Computed values

## monoclinic FePdAs₂Se₂ [P2₁], at 5 GPa
r2SCAN results
calculated smallest direct gap: 0.735 eV

## Sr2HfTiO6 [Pmm2], +1.5% biaxial strain in the (010) plane
PBE results
remark: doubtful
hole mass (harmonic mean over directions): 1.311 m_e

## hexagonal FeB₃N₄ [P-6m2], at 1 GPa
PBE+D3(BJ) results
calculated band gap: 0.00 eV

## ZrTi3O8 [P-4m2], +2.4% biaxial strain in the (001) plane
GFN1-xTB (tight binding) results
volume: 11.1 Å³/atom

## orthorhombic Fe₃Co₃Pt₂ [Pmmm], +2.25% uniaxial strain along [100]
PBEsol results
lattice constant a: 3.692 Å
lattice constant b: 3.611 Å
lattice constant c: 7.285 Å
density: 12.56 g/cm³
mean distance to the nearest neighbour: 2.547 Å
shortest distance from Pt to its first shell of neighbours: 2.553 Å

## perovskite CsCdF₃
PBE results
lattice constant a: 4.559 Å
density: 5.299 g/cm³
mean distance to the nearest neighbour: 2.468 Å
shortest distance from Cd to its first shell of neighbours: 2.279 Å
longest distance from Cd to its first shell of neighbours: 2.279 Å
experiment: a = 4.465 Å (cubic perovskite), density = 5.639 g/cm³ (perovskite (cubic), 298 K, X-ray)

## Mg2TiSnO6 [R3], -3.6% biaxial strain in the (10-10) plane
LDA+U results
remark: doubtful
hole mass (harmonic mean over directions): 1.905 m_e

## orthorhombic SrH₂, -3.6% biaxial strain in the (001) plane
PBE results
calculated smallest direct gap: 3.737 eV

## Rb2O [R-3m]
GW (G0W0 from PBE) results
calculated smallest direct gap: 0.754 eV

## spinel LiTi₂S₄
PBEsol results
remark: doubtful
density of states within about 0.4 eV of the Fermi level: 0.483 states/eV per atom

## rhombohedral Cr₂Se₃, +2.4% biaxial strain in the (0001) plane
PBE results
net moment: 1.20 μB/atom

## CsCu2I3 [Cmcm]
AM05 results
mean electron mass: 0.29 m_e

## monoclinic Ga₂AlAs₃ [Cm], Cm order with 50% unlike pairs
PBE+D3(BJ) results
hole mass (harmonic mean over directions): 0.120 m_e

## tetragonal In₄Sb₂AsP [P-42m]
PBE results
volume: 32.1 Å³/atom

## orthorhombic ordered Zr₀.₇₅Hf₀.₂₅O₂ [Pmm2]
PBEsol results
remark: doubtful
hole mass (harmonic mean over directions): 1.716 m_e

## Cu4Ag2GaSn [Amm2], -2% biaxial strain in the (010) plane
r2SCAN results
volume: 14.7 Å³/atom

## monoclinic LaYRu₄Sb₄ [C2/m], +0.75% uniaxial strain along [001]
PBE results
density of states within about 0.2 eV of the Fermi level: 0.477 states/eV per atom
energy relative to the unstrained cell: 0.363 meV/atom
uniaxial stress, positive in tension: 0.776 GPa

## orthorhombic TaW₂SnSe₈ [Pmm2]
LDA results
remark: doubtful: it includes the strain energy of another functional's geometry
energy of formation: -0.41 eV/atom

## tetragonal ordered In₀.₅Ga₀.₅Se [P4/mmm]
PBEsol results
density of states within about 0.2 eV of the Fermi level: 0.393 states/eV per atom
mean Fermi velocity: 8.023 10⁵ m/s
shear modulus (Hill average): 21.61 GPa
Young's modulus (Hill average): 58.19 GPa
elastic constant C11: 91.91 GPa
elastic constant C12: 55.43 GPa

## cubic SiIn [F-43m]
PBE results
energy of formation: 0.48 eV/atom

## rhombohedral ordered In₀.₄Ga₀.₆N [R3m], -3.6% biaxial strain in the (0001) plane
SevenNet-0+D3(BJ) (machine-learned potential) results
volume: 12.5 Å³/atom

## Hf4ZrSe10, sheet, +1.2% biaxial strain in its plane
r2SCAN results
ionization energy: 6.06 eV

## trigonal ZrTa₂C₃ [P-3m1]
r²SCAN+SOC results
volume: 11.7 Å³/atom

## orthorhombic HfZr₂NbO₈ [Pmm2]
PET-OMat-S (machine-learned potential) results
remark: without LO-TO splitting
top optical phonon: 656 cm-1